Sn2TaSe6 (P-3m1, No. 164) by PET-OMat-S (machine-learned potential) (remark: doubtful: it includes the strain energy of another functional's geometry) => formation energy -0.43 eV/atom
GeHf3O8 (P3) by PBE (remark: doubtful: it includes the strain energy of another functional's geometry) => formation energy -2.86 eV/atom
KNiVF6 (Imma) by PBE+U => formation energy -2.92 eV/atom
Ag2MgZnH6 (Fm-3m) by PBEsol => formation energy 0.44 eV/atom
Al2GaN3 (Cm, No. 8), ordered, space group Cm, 50% unlike pairs by PBE+D3 (remark: doubtful: it includes the strain energy of another functional's geometry) => formation energy -1.10 eV/atom
TaAgO3 (Cmcm, No. 63) by MACE-MPA-0 (machine-learned potential) (remark: doubtful: it relaxed to a cell whose proportions differ from the given one's by over 8%) => formation energy -2.07 eV/atom
CoNiGeSi (P21/m) by PET-OMat-S (machine-learned potential) => formation energy -0.37 eV/atom
HfWN2 (P-6m2) by PBE => formation energy -0.84 eV/atom
Cd4Be2S3Se3 (P3m1) by PBE+D3(BJ) (remark: doubtful: it includes the strain energy of another functional's geometry) => formation energy -0.59 eV/atom
ordered K0.5Li0.5TaO3 (R3m, No. 160) by PBE => formation energy -2.65 eV/atom
TiSi (Cmmm, No. 65) by r2SCAN (remark: doubtful: it includes the strain energy of another functional's geometry) => formation energy -0.52 eV/atom; vs lab value: TiSi (Pnma): formation enthalpy = -159 kJ/mol
ordered LaGa0.5In0.5O3 (R-3, No. 148) by PBE (remark: doubtful: it includes the strain energy of another functional's geometry) => formation energy -2.51 eV/atom
Re7Cr3 (P3m1, No. 156) by r2SCAN => formation energy 0.27 eV/atom
ordered K3Ta0.5Nb0.5O8 (C2, No. 5) by MACE-MPA-0 (machine-learned potential) => formation energy -1.58 eV/atom
GeZrO4 (Pmn21, No. 31) by PBEsol => formation energy -2.58 eV/atom
Y6TeO12 (R-3, No. 148) by PBE => formation energy -3.09 eV/atom
LiAuSe (P4/mmm, No. 123) by PBEsol => formation energy -0.33 eV/atom
TiYO3 (Pm-3m, No. 221) by LDA => formation energy -3.38 eV/atom
ordered Cd0.75Zn0.25S0.5Se0.5 (Cm, No. 8) by r2SCAN+rVV10 => formation energy -0.78 eV/atom
Ti2PbSiO8 (P3m1, No. 156) by PBE (remark: doubtful: it includes the strain energy of another functional's geometry) => formation energy -2.28 eV/atom
HfTi3Al2C2 (P3m1) by r2SCAN => formation energy -0.80 eV/atom
ordered Ga0.75In0.25N (I4/mmm, No. 139) by PET-OMAD-S (machine-learned potential) => formation energy -0.03 eV/atom
B2NP (P-6m2, No. 187) by LDA => formation energy 0.06 eV/atom
MoO2 (P-3m1, No. 164) by r2SCAN+D3(BJ) => formation energy -1.71 eV/atom; vs lab value: MoO2 (P21/c): formation enthalpy = -588.9 kJ/mol, or -2.035 eV/atom (298 K)
SnZrO4 (Pnc2, No. 30) by revPBE (remark: doubtful: it includes the strain energy of another functional's geometry) => formation energy -2.34 eV/atom
Ti2NbTa2C5 (Imm2) by r2SCAN => formation energy -0.89 eV/atom
ZrSrO3 (Cmcm, No. 63) by PBEsol => formation energy -3.39 eV/atom; vs lab value: ZrSrO3 (Pnma): formation enthalpy = -422.6 kcal/mol (298 K)
PtCo2Ge (Fm-3m, No. 225) by PBE => formation energy 0.02 eV/atom
ordered Hg0.2Cd0.8Te (I-4, No. 82) by PBEsol => formation energy -0.34 eV/atom
SnMgO2 (P21/m) by PBE+rVV10L (remark: doubtful: it includes the strain energy of another functional's geometry) => formation energy -1.87 eV/atom
InSbS3 (C2/m) by r2SCAN+rVV10 (remark: doubtful: it includes the strain energy of another functional's geometry) => formation energy -0.53 eV/atom
ordered Cd0.5Zn0.5Ge2O5 (Amm2, No. 38) by r2SCAN => formation energy -1.65 eV/atom